surface reaction CH<sub>3</sub>CCH_ads → CH<sub>3</sub>CC_ads + H_ads on RhAl(110), Al/Rh termination
functional: rev-vdW-DF2
remark: not checked against measurements
energy of reaction with all species adsorbed separately: 0.44 eV

amorphous MoO3 with 4.1 OH per nm² (a model of molybdenum's native oxide), reaction O-H* + MoCl5 → O-MoCl4* + HCl at a full inhibitor layer of aniline (bound by aniline + OH* → C6H6N* + H2O; 2.7 per nm²), 1.46 nm² cell
functional: optB88-vdW//r2SCAN+rVV10
remark: not checked against measurements; a structure isn't fully relaxed; one patch of a glass that a learned potential made
ΔE<sub>rxn</sub> (separated reactants → adsorbed products): -1.20 eV

SiH<sub>3</sub>CH<sub>3</sub>(ads) → SiH<sub>2</sub>CH<sub>3</sub>(ads) + H(ads) on the W(110) surface
functional: RPBE//rev-vdW-DF2
remark: not checked against measurements
energy of reaction with all species adsorbed separately: -0.36 eV

the reaction SiClCH3* → SiCH3* + Cl* on Si-terminated C49-TiSi2(021) (axes a < c < b)
functional: RPBE//rev-vdW-DF2
remark: not checked against measurements
energy of reaction with all species adsorbed separately: -0.50 eV

dissociation of adsorbed AlHCl into AlCl* and H* on Al-terminated Al<sub>3</sub>Ta(110)
functional: optB88-vdW//rev-vdW-DF2
remark: this method puts whole depositions too far uphill
energy of reaction with all species adsorbed separately: 0.62 eV

loss of one I atom from adsorbed WI<sub>4</sub> to the surface, forming WI<sub>3</sub>* and I*, on Si-terminated WSi<sub>2</sub>(112) in the tetragonal phase
functional: r2SCAN+rVV10//rev-vdW-DF2
remark: this method puts whole depositions too far uphill; the surface itself rearranges
energy of reaction with all species adsorbed separately: -2.02 eV

bare NiSi(010), in the setting Pnma, whose b is the shortest axis, reaction aniline → NHPh* + H* (by N-H scission), 1.13 nm² cell
functional: optB88-vdW//r2SCAN+rVV10
remark: not checked against measurements; the slab has a lower form
ΔE<sub>rxn</sub> (separated reactants → adsorbed products): -1.01 eV

Ir(CH<sub>2</sub>CHCH<sub>2</sub>)<sub>2</sub>* → Ir(CH<sub>2</sub>CHCH<sub>2</sub>)* + CH<sub>2</sub>CHCH<sub>2</sub>* on Al/Ir-terminated IrAl(110)
functional: RPBE//rev-vdW-DF2
remark: this method puts whole depositions too far uphill; a bond is so stretched that an adsorbate may be little more than its pieces
energy of reaction with all species adsorbed separately: -0.54 eV

CH<sub>3</sub>C(O)<sub>2</sub>CHC(CH<sub>3</sub>)O(ads) → CH<sub>3</sub>C(O)<sub>2</sub>CHC(CH<sub>2</sub>)O(ads) + H(ads) on the Ru(10-11) surface
functional: rev-vdW-DF2
remark: not checked against measurements
energy of reaction with all species adsorbed separately: -0.50 eV

loss of one Cl atom from adsorbed SiCl<sub>3</sub>N(CH<sub>3</sub>)<sub>2</sub> to the surface, forming SiCl<sub>2</sub>N(CH<sub>3</sub>)<sub>2</sub>* and Cl*, on Si-terminated MoSi<sub>2</sub>(112) in the tetragonal phase
functional: rev-vdW-DF2
remark: not checked against measurements
energy of reaction with all species adsorbed separately: -1.41 eV

methylated amorphous SiO2 (a model of SiOCH), with 2.8 Si-CH3 and 1.4 OH per nm², reaction O-H* + HfCpCl3 → O-HfCl3* + CpH (HfCpCl3 = trichloro(cyclopentadienyl)hafnium), 1.45 nm² cell
functional: rev-vdW-DF2//r2SCAN+rVV10
remark: not checked against measurements; one patch of a glass that a learned potential made; the slab may have a lower form
ΔE<sub>rxn</sub> (separated reactants → adsorbed products): -0.70 eV
energy of the separated products relative to the separated reactants: -0.16 eV
ΔE<sub>rxn</sub> (separated reactants → separated products, surface annealed): -0.25 eV
desorption energy E<sub>des</sub> of the gas-phase product: 0.53 eV

(110) ZnF<sub>2</sub>, ligand transfer F* + HCl → Cl* + HF, which hands Cl to a top Zn atom (originally bonded to 5 F), 1.65 nm² surface cell
functional: rev-vdW-DF2//r2SCAN+rVV10
remark: not checked against measurements
net reaction energy including product desorption, relative to the separated reactants: -0.10 eV
energy of the adsorbed product state with respect to the separated reactants: -0.78 eV
desorption energy of the product molecule: 0.69 eV
ΔE<sub>rxn</sub> (separated reactants → separated products, lowest-energy surface configuration found): -0.29 eV

uncovered amorphous HfO<sub>2</sub> surface, ligand transfer O* + SiF4 → O-SiF3* + F*, which hands F to a top Hf atom (originally bonded to 5 O), 1.19 nm² surface cell
functional: RPBE//r2SCAN+rVV10
remark: not checked against measurements; one patch of a glass that a learned potential made
E(product) − E(separated reactants): -1.40 eV
reaction energy relative to the separated reactants, at the most favorable site found: -1.55 eV

AlH(CH<sub>3</sub>)Cl* -> Al(CH<sub>3</sub>)Cl* + H* on γ-TiAl(110) with Al termination
functional: RPBE//rev-vdW-DF2
remark: this method puts whole depositions too far uphill
energy of reaction with all species adsorbed separately: -0.42 eV

reaction Mo((CH3)3CN)N* → MoN* + (CH3)3CN* on Mo/N-terminated β-Mo2N(001)
functional: RPBE//rev-vdW-DF2
remark: this method puts whole depositions too far uphill; the program warned about an electronic state
energy of reaction with all species adsorbed separately: 0.77 eV

MoF(a) → Mo(a) + F(a) dissociation step on the Mo(110) facet
functional: RPBE//rev-vdW-DF2
remark: this method puts whole depositions too far uphill
energy of reaction with all species adsorbed separately: 0.41 eV

CHCHCHCHCH(ads) → CHCHCCHCH(ads) + H(ads) on the Ni(111) surface
functional: RPBE//rev-vdW-DF2
remark: not checked against measurements
energy of reaction with all species adsorbed separately: -0.16 eV

the reaction SiH3SiHSiH3* → SiH3SiH* + SiH3* on Co/Si-terminated CoSi2(110)
functional: RPBE//rev-vdW-DF2
remark: not checked against measurements; an adsorbate has partly split
energy of reaction with all species adsorbed separately: -0.50 eV

bare TiN(100), reaction HfCp2Cl2 → Hf(C5H5)2Cl* + Cl* (HfCp2Cl2 = dichlorobis(cyclopentadienyl)hafnium), 1.16 nm² cell
functional: RPBE//r2SCAN+rVV10
remark: not checked against measurements
ΔE<sub>rxn</sub> (separated reactants → adsorbed products): 1.00 eV

acac(ads) + N<sub>2</sub>H<sub>4</sub>(ads) → Hacac(ads) + NH<sub>2</sub>NH(ads) on Cu(111), Hacac: acetylacetone (enol), acac: acetylacetonate
functional: RPBE//rev-vdW-DF2
remark: not checked against measurements
energy of reaction with all species adsorbed separately: -0.01 eV

reaction Hf(N(CH3)2)3N* → Hf(N(CH3)2)2N* + N(CH3)2* on Hf/N-terminated HfN(100)
functional: rev-vdW-DF2
remark: this method puts whole depositions too far uphill; the program warned about an electronic state
energy of reaction with all species adsorbed separately: 0.20 eV

bare GaN(10-10), etch step *GaCl + HCl(g) → *GaCl-Cl + H (on 1 N) (HCl splitting its H-Cl bond; once the site has reacted with 1 HCl), 0.99 nm² cell
functional: RPBE//r2SCAN+rVV10
remark: not checked against measurements; other bonds change too
E(product) − E(separated reactants): -1.91 eV

hydrogen-terminated Si(001)-2×1 surface with SB steps in the rebonded configuration, reaction H(g) + H* → H2(g) (abstraction by a radical) at a surface Si atom that is rebonded to a step, 4.73 nm² surface cell
functional: rev-vdW-DF2//r2SCAN+rVV10
remark: not checked against measurements
overall reaction energy, from separated reactants to separated products: -1.28 eV
pre-desorption reaction energy, from separated reactants to adsorbed products: -1.32 eV
desorption energy E<sub>des</sub> (gaseous product): 0.04 eV

reaction Ir(cod)(Cp)* + O* → Ir(cod)* + cyclo[CH(O)CHCHCHCH]* on Ir(111), cod: 1,5-cyclooctadiene
functional: RPBE//rev-vdW-DF2
remark: this method puts whole depositions too far uphill
energy of reaction with all species adsorbed separately: -1.82 eV